| crystal | symmetry | functional | result |
|---|---|---|---|
| Mg₃AgAu | Pm3̄m | DFT-r2SCAN | interband imaginary permittivity ε″ at 3 eV 4.8; interband imaginary permittivity ε″ at 5 eV 2.5 |
| alpha-BaHf(PO₄)₂ | - | DFT-r2SCAN | average QTAIM atomic volume of Ba 25.7 Å^3; average QTAIM atomic volume of Hf 9.8 Å^3; average QTAIM atomic volume of P 2.8 Å^3; average QTAIM atomic volume of O 16.7 Å^3 |
| MgHf₂Zn₂ | P4/mbm | DFT-r2SCAN | width of the hyperbolic frequency range 0.00 eV; average interband ε₂ between 800 and 2500 nm 34 |
| Sr8Mn2FeN8 | C2/m | DFT-r2SCAN | bulk modulus B0 66 GPa |
| Y₆IrSi₂ | P6̄2m | DFT-r2SCAN | m(Si) -0.06 Bohr magnetons |
| Na₂SrNpO₄ | P2/m | DFT-r2SCAN | magnitude of ms(Np) with SOC 2.42 Bohr magnetons; total spin moment M_spin with spin–orbit coupling (SOC) 2.87 μB per formula unit |
| C₁₈H₁₅Cl₃N₂Zn | P1̄ | r2SCAN+rVV10 shifted to the HSE06 gap | n(589 nm) at 45° from c 1.62; index of refraction at 32° to the b-axis for a wavelength of 589 nm 1.98; index of refraction at 589 nm along a principal axis tilted 38° from a 2.20 |
| Ti₄As₃ | I4̄3d | DFT-r2SCAN | λ at the reflectance dip 410 nm; reflectance at the local minimum of the reflection spectrum 38 % |